Calculated properties

Within transition-state theory on ωB97M-V//r2SCAN+rVV10, the reaction Hthd → thd* + H* (by O-H scission, opening one of the surface's Si-O bonds; Hthd = 2,2,6,6-tetramethyl-3,5-heptanedione (enol)) on methylated amorphous SiO2 (a model of SiOCH), with 2.8 Si-CH3 and 1.4 OH per nm² (1.45 nm² cell, gas at 10 Pa) (remark: r2SCAN+rVV10 missed its lab check on sticking probabilities; one patch of a glass that a learned potential made; the slab may have a lower form; with estimated vibrations) is found to have a log10 of the rate constant from the adsorbed state in s⁻¹ at 250 °C of -2.5.
The reaction Hf(NMe2)4 → HfC8H24N4(H)* (in which the surface's O-H bond parts, with what it took from the surface in brackets; Hf(NMe2)4 = tetrakis(dimethylamido)hafnium) at a full inhibitor layer of methoxytrimethylsilane (bound by SiMe3(OMe) + H* → SiC3H9* + CH4O; 2.5 per nm²), less one molecule per cell, on amorphous HfO2 with 6.7 OH per nm² (1.19 nm² cell, gas at 10 Pa) was studied in transition-state theory on optB88-vdW//r2SCAN+rVV10 (remark: not checked against measurements; from a constrained structure, not a true saddle; one patch of a glass that a learned potential made; with estimated vibrations), where its log10 of the rate constant from the adsorbed state in s⁻¹ at 250 °C equals 6.9.
The reaction AlMe2(OiPr) → AlMe(OiPr)* + Me* (AlMe2(OiPr) = isopropoxodimethylaluminium) at a full inhibitor layer of acetylacetone (enol) (bound by Hacac → C5H7O2* + ½ H2; 2.5 per nm²) on clean Ru(0001) surface (1.57 nm² surface unit cell, gas-phase pressure of 10 Pa) was studied in transition-state theory on rev-vdW-DF2//r2SCAN+rVV10 (remark: not checked against measurements; the inhibitors move aside, over an unknown barrier; with estimated vibrations), where its log10 of the rate constant from the adsorbed state in s⁻¹ at 250 °C equals 2.8.
Within transition-state theory on ωB97M-V//r2SCAN+rVV10, the reaction NH2* + butanal → N=C4H8* + H2O on non-crystalline Si₃N₄ with 4.3 surface NH₂ and 4.3 surface NH per square nanometer (1.16 nm² surface unit cell, gas-phase pressure of 10 Pa) (remark: r2SCAN+rVV10 missed its lab check on sticking probabilities; its edge-sharing tetrahedra may be unusually reactive; one patch of a glass that a learned potential made; the slab has a lower form; with estimated vibrations) is found to have a log10 of the rate constant from the adsorbed state in s⁻¹ at 250 °C of -4.8.
Within transition-state theory on optB88-vdW//r2SCAN+rVV10, the reaction MoOF4 → MoOF3* + F* at a full inhibitor layer of acetic acid (bound by AcOH → C2H3O2* + ½ H2; 5.6 per nm²) on clean TiN(100) (1.78 nm² surface unit cell, gas-phase pressure of 10 Pa) (remark: not checked against measurements; each molecule is taken to wait as the bound ion; from a constrained structure, not a true saddle; its electronic state is in doubt; the adsorbed precursor is ionized, so this holds only at about one per cell; the inhibitors move aside, over an unknown barrier; with estimated vibrations) is found to have a log10 of the rate constant from the adsorbed state in s⁻¹ at 400 °C of 2.9.
Within transition-state theory on rev-vdW-DF2//r2SCAN+rVV10, the reaction MoOF4 → MoF4* + O* at a full inhibitor layer of butanethiol (bound by BuSH → C4H9* + S* + ½ H2; 2.7 per nm²), less one molecule per cell, on clean W(110) surface (1.48 nm² surface unit cell, gas-phase pressure of 10 Pa) (remark: not checked against measurements; with estimated vibrations) is found to have a log10 of the rate constant from the adsorbed state in s⁻¹ at 400 °C of 12.3.
Within transition-state theory on rev-vdW-DF2//r2SCAN+rVV10, the reaction GeH4 → GeH3* + H* on non-crystalline Al₂O₃ with 7.2 surface OH groups per square nanometer (1.11 nm² surface unit cell, gas-phase pressure of 10 Pa) (remark: this method missed its lab check on sticking probabilities; includes a surface proton's move; one patch of a glass that a learned potential made; the slab has a lower form; with estimated vibrations) is found to have a log10 of the rate constant from the adsorbed state in s⁻¹ at 250 °C of 0.9.
Within transition-state theory on optB88-vdW//r2SCAN+rVV10, the reaction Hf(NMe2)4 → Hf(NMe2)3* + NMe2* (Hf(NMe2)4 = tetrakis(dimethylamido)hafnium) at a full inhibitor layer of methanethiol (bound by MeSH → CH3S* + ½ H2; 6.1 per nm²), less one molecule per cell, on clean Cu(111) surface (1.48 nm² surface unit cell, gas-phase pressure of 10 Pa) (remark: not checked against measurements; the inhibitors move aside, over an unknown barrier; with estimated vibrations) is found to have a log10 of the rate constant from the adsorbed state in s⁻¹ at 250 °C of 6.0.
Within transition-state theory on optB88-vdW//r2SCAN+rVV10, the reaction Ru(CO)3(dmbd·H)* + H2 → RuH(CO)3(dmbd·H)* + H* (with that H on an atom that held the fragment) on amorphous Ta2O5 with 4.7 OH per nm², carrying the product of O-H* + Ru(dmbd)(CO)3 → O-Ru(CO)3(dmbd·H)* (1.27 nm² surface unit cell, gas-phase pressure of 10 Pa) (remark: not checked against measurements; one patch of a glass that a learned potential made; the precursor's own reaction is doubtful; the saddle may be that of another motion; the slab has a lower form; with estimated vibrations) is found to have a log10 of the rate constant from the adsorbed state in s⁻¹ at 250 °C of 0.0.
The reaction MoCl5 → MoCl4* + Cl* at a full inhibitor layer of butanal (bound by butanal → C4H7O* + ½ H2; 5.9 per nm²) on clean Mo(110) surface (1.54 nm² surface unit cell, gas-phase pressure of 10 Pa) was studied in transition-state theory on rev-vdW-DF2//r2SCAN+rVV10 (remark: not checked against measurements; each molecule is taken to wait as the bound ion; from a constrained structure, not a true saddle; the adsorbed precursor is ionized, so this holds only at about one per cell; the inhibitors move aside, over an unknown barrier; the rate leaves out the wait in a deeper state, so may be far too fast; the top may be a constrained point on the way into the layer; with estimated vibrations), where its log10 of the rate constant from the adsorbed state in s⁻¹ at 400 °C equals 2.6.